DFT results

1. SiP2O7 in P63/m, +2% biaxial strain in the (0001) plane, other dimensions held: revTPSS (remark: doubtful) directionally averaged hole effective mass (harmonic mean) 1.826 m0
2. orthorhombic FeSi2, at 6 GPa: LDA calculated Eg^dir 0.809 eV [expt.: FeSi2 (Cmce) at ambient pressure: smallest direct gap = 0.83 eV]
3. Zn3InGaSe6 in R3: GGA-PBEsol electron band mass 0.11 m0
4. rhombohedral CaGeO8Se2 in R-3m: GGA-PBEsol electron band mass 0.47 m0
5. cubic Cs3FS in Pm-3m: SevenNet-l3i5 (machine-learned potential) incompressibility 17 GPa
6. YbAu2 in P6/mmm: LAK density of states within about 0.2 eV of the Fermi energy 0.251 states/eV per atom, average vF 10.00 10⁵ m/s
7. rhombohedral MgPb3SnTe5 in R3m: HSE calculated Eg^dir 0.979 eV
8. monoclinic Ag2Ni6Pb11Sn in Pm: r²SCAN density of states within about 0.4 eV of the Fermi energy 0.480 states/eV per atom
9. Zr2NiAu in Pmc21: MACE-MPA-0 (machine-learned potential) G_VRH 26.03 GPa, Hill-averaged Young's modulus 72.72 GPa, VRH Poisson's ratio 0.397, vL (polycrystal) 3.972 km/s, aggregate shear-wave velocity VS 1.641 km/s, ΘD (elastic) 207.8 K
10. hexagonal CrNb3 in P6_3/mmc: SevenNet-l3i5 (machine-learned potential) enthalpy of formation 0.22 eV per atom
11. In3Al2P3Sb2 in Imm2: r²SCAN electron band mass 0.11 m0
12. tetragonal AlBaIn2Mn in P4/mmm: PET-OMat-S (machine-learned potential) enthalpy of formation -0.16 eV per atom